First-principles data

zinc blende cadmium(II) oxide; HSE06; high-frequency dielectric constant: 4.87; refractive index (RI): 2.21; birefringence Δn: 0.000; reflectance in the transparent region below the gap: 0.141; αe: 4.38 Å³ per formula unit [measured: CdO (Fm-3m): electronic permittivity = 5.9, refractive index = 2.49 (at 670.8 nm, 298 K)]
orthorhombic TlCdBr₃ (Pnma, No. 62); r²SCAN+rVV10; Tl RMS displacement per axis at 298 K: 0.182 Å; Cd RMS displacement per axis at 298 K: 0.146 Å; Br RMS displacement per axis at 298 K: 0.145 Å
tetragonal zinc tin antimonide (I4̄2d, No. 122); r²SCAN+rVV10; αa (300 K): 7.0 10⁻⁶/K; b-axis CTE at 300 K: 7.0 10⁻⁶/K; αc(300 K): 6.4 10⁻⁶/K
tetragonal LuZnSn₂ (P4/nmm, No. 129); r2SCAN; (1/ρ)(dρ/dT) at 300 K: 0.34 % per K; ρ(77 K): 5.6 μΩ cm; ρ_wire (8 nm, 300 K, best of three axes): 39 μΩ cm; current-weighted carrier mean free path ℓ (300 K): 6.0 nm; Drude relaxation time at 300 K: 6.1 fs; electronic thermal conductivity LσT at 300 K (Wiedemann–Franz): 28 W m⁻¹ K⁻¹
Sr2ZnWO6 (P21/c); r2SCAN; F_vib(50 K): 57 meV/atom; F_vib(100 K): 55 meV/atom; F_vib(200 K): 43 meV/atom; F_vib(298 K): 22 meV/atom; F_vib(600 K): -78 meV/atom; F_vib(1000 K): -268 meV/atom
orthorhombic Ba₂YInS₅ (Cmc2₁, No. 36); r2SCAN; refractive index for light polarized along the a axis: 2.349; nb: 2.296; refractive index for polarisation parallel to the c-axis: 2.285
SnNS (P21/c); r²SCAN with spin–orbit coupling; undoped Seebeck coefficient α at 900 K (scattering rate ∝ DOS): -170 μV K⁻¹
rhombohedral Y₃In₃ZrTe₈ (R3̄m, No. 166); r²SCAN+rVV10; Y RMS displacement per axis at 0 K: 0.043 Å; In RMS displacement per axis at 0 K: 0.051 Å; Zr RMS displacement per axis at 0 K: 0.043 Å; Te RMS displacement per axis at 0 K: 0.040 Å